Compound  Symmetry  Case  Theory  Remark  Result
In<sub>5</sub>Cd  No. 123  -  GGA-PBEsol  -  density of states within about 0.2 eV of the Fermi level 0.454 states/eV per atom
HfMgAs<sub>2</sub>  No. 12  -  HSE  -  calculated band gap 0.00 eV
AuSiAs  R3m  -  TASK  -  mean electron effective mass 0.20 m_e
GaO (gallium monoxide)  No. 71  +3% (001) biaxial strain  HSE  -  calculated smallest direct gap 2.673 eV
Ba<sub>3</sub>S<sub>2</sub>Se  No. 164  -  r²SCAN  -  hole mass (harmonic mean over directions) 0.675 m_e
ZrTi<sub>2</sub>S<sub>4</sub>Se<sub>2</sub>  No. 156  in the Hf<sub>2</sub>ZrS<sub>4</sub>Se<sub>2</sub> lattice  r2SCAN+D3(BJ)  without LO-TO splitting  highest zone-center phonon frequency 333 cm-1
RbLiZnSe2  I-4m2  -  r²SCAN  -  mean electron effective mass 0.22 m_e
Pd<sub>2</sub>PtTi  No. 123  -  vdW-DF2  -  volume 16.5 Å³/atom